{"compound": "Mg3N2", "space_group": "P63/mmc", "system": "+1% biaxial strain in the (0001) plane", "method": "PBEsol", "energy relative to the unstrained structure [meV/atom]": 2.076, "average in-plane normal stress (+ tensile, − compressive) [GPa]": 2.686}
{"compound": "tetragonal Cd3SnTe4", "space_group": "I-42m, tetragonal", "method": "r2SCAN+SOC", "formation energy per atom [eV/atom]": -0.4}
{"compound": "orthorhombic ZnGa2PbN4", "space_group": "Pmm2, orthorhombic", "method": "PBEsol", "formation energy per atom [eV/atom]": 0.0}
{"compound": "orthorhombic PbLaNaSeTe2", "space_group": "Cmcm, orthorhombic", "method": "HSE06", "theoretical direct band gap [eV]": 1.941}
{"compound": "monoclinic Na2HgSiS3Se", "space_group": "Cm, monoclinic", "method": "r2SCAN", "remark": "without LO-TO splitting", "top zone-centre optical mode [cm-1]": 539}
{"compound": "BeZnSn2As4", "space_group": "I-42m", "method": "PET-OMAD-S (machine-learned potential)", "G_H [GPa]": 32.66, "E_Hill [GPa]": 83.09, "second-order elastic constant C11 [GPa]": 92.07, "second-order elastic constant C12 [GPa]": 45.22, "second-order elastic constant C13 [GPa]": 46.61, "second-order elastic constant C33 [GPa]": 85.90}
{"compound": "BeZnSnSiAs4", "space_group": "I-4", "method": "r2SCAN", "cell volume per atom [A^3/atom]": 22}
{"compound": "MgCd4SSe4", "space_group": "Imm2", "method": "HSE06", "theoretical direct band gap [eV]": 1.860}
{"compound": "rhombohedral ordered Ge0.75Si0.25", "space_group": "R-3m, rhombohedral", "method": "PBEsol", "cell volume per atom [A^3/atom]": 22}
{"compound": "tetragonal MgLu3Y2", "space_group": "P4/mmm, tetragonal", "method": "SevenNet-l3i5 (machine-learned potential)", "bulk modulus [GPa]": 47}
{"compound": "tetragonal Au2CdSiTe4", "space_group": "I-42m, tetragonal", "method": "MS1", "formation energy per atom [eV/atom]": -0.1}
{"compound": "orthorhombic Ti5Ru", "space_group": "Cmmm, orthorhombic", "method": "PBEsol", "formation energy per atom [eV/atom]": -0.3}
{"compound": "FeSi-type MnSi", "system": "(001) plane strained biaxially by +2.25%, remaining dimensions unchanged", "measured": "unstrained MnSi (B20, P213): ordered moment 0.4 μB (for Mn, approximate, helical ordered state)", "method": "optB86b-vdW", "DOS near E_F (about ±0.2 eV) [states/eV per atom]": 0.727, "spin polarisation near the Fermi level [%]": -45.62, "highest spin magnetic moment among all atomic sites [μ_B]": 1.065}
{"compound": "orthorhombic ordered In0.2Ga0.2Al0.6N", "space_group": "Imm2, orthorhombic", "method": "r2SCAN", "m_e* [m_e]": 0.26}
{"compound": "tetragonal Hf2Si", "space_group": "I4/mcm, tetragonal", "method": "rev-vdW-DF2", "cell volume per atom [A^3/atom]": 19}
{"compound": "NaMgBN2", "space_group": "I-4m2", "system": "-0.75% uniaxial strain along [001]", "method": "r2SCAN", "average transverse strain [%]": 0.268}